{"formula": "MgGaSe2I", "sg": "P2/m", "xc": "r2SCAN meta-GGA", "CBM effective mass [m_e]": 0.17}
{"formula": "InGaS3", "sg": "R3c", "xc": "revPBE", "formation energy [eV atom⁻¹]": -0.50}
{"formula": "Li3La", "sg": "Fm-3m", "xc": "PET-MAD-S 1.6 (machine-learned potential)", "formation energy [eV atom⁻¹]": 0.12}
{"formula": "Sc2InAl2N5", "sg": "Immm", "case": "uniaxial [100] strain of +3%, laterally clamped", "xc": "r2SCAN meta-GGA", "CBM effective mass [m_e]": 0.71}
{"formula": "Pb5SSe2Te2", "sg": "Imm2", "xc": "DFT (PBEsol)", "formation energy [eV atom⁻¹]": -0.45}
{"formula": "ordered Sn0.25Si0.75O2", "sg": "Immm", "case": "-2% biaxial strain parallel to (001)", "xc": "SevenNet-l3i5 (machine-learned potential)", "V/N [Å³/atom]": 8.8}
{"formula": "D023 Pd3Tl", "case": "+0.5% biaxial strain parallel to (110)", "xc": "DFT (PBEsol)", "strain-induced change in total energy [meV atom⁻¹]": 0.499, "average in-plane stress (tensile positive) [GPa]": 1.013}
{"formula": "Ta2NbN3", "sg": "P-6m2", "xc": "MACE-MPA-0 (machine-learned potential)", "G_VRH [GPa]": 171.4, "Young's modulus E in the Hill approximation [GPa]": 450.3, "elastic constant C11 [GPa]": 675.3, "elastic constant C12 [GPa]": 282.0, "elastic constant C13 [GPa]": 233.9, "elastic constant C33 [GPa]": 777.7}
{"formula": "WSeTe", "sg": "P63mc", "case": "+2% uniaxial strain along [11-20]", "xc": "PBE+D3(BJ)", "remark": "doubtful", "CBM effective mass [m_e]": 0.45}
{"formula": "CoNiAl2", "sg": "Fm-3m", "xc": "optB88-vdW", "total magnetic moment per atom [μ_B/atom]": 0.15}
{"formula": "Y2In3GaP6", "sg": "Pmm2", "case": "under 4 GPa", "xc": "DFT-LDA", "mean density of states in a window of roughly ±0.4 eV centred on E_F [states/eV per atom]": 0.335}
{"formula": "SnO", "sg": "Pmn21", "case": "uniaxial [001] strain of +1%, laterally clamped", "xc": "PBE+D3(BJ)", "mean nearest-neighbour distance [Å]": 2.153, "shortest O–neighbor distance in the first coordination shell [Å]": 2.153, "distance from oxygen to the furthest atom in its first coordination sphere [Å]": 2.167}